Simulation summary

aqueous conversion of [Fe(C4H5NO4)(H2O)3]⁺ (octahedral, sextet, ligand bound by 1 amine N and 2 carboxyl O) to [Fe(C4H6NO4)(OH)(H2O)4]⁺ (octahedral, sextet, ligand bound by 1 carboxyl O, protonated at amine N), balanced by liquid water; ligand, in any protonation state: L-aspartate; LC-ωPBE-D3(BJ)/SMD//B3LYP-D4 with no outer waters (remark: not checked against measurements); ΔG°(25 °C) 25.4 kJ mol⁻¹
aqueous conversion of [Cd(C2H2N3)(H2O)5]⁺ (octahedral, singlet, ligand bound by 1 ring N) to [Cd(C2H3N3)(OH)(H2O)3]⁺ (trigonal bipyramidal, singlet, ligand bound by 1 ring N, protonated at ring N), balanced by liquid water; ligand, in any protonation state: 1,2,4-triazole; ωB97M-V/SMD//B3LYP-D4 with no outer waters (remark: not checked against measurements); ΔG°(25 °C) 15.2 kJ mol⁻¹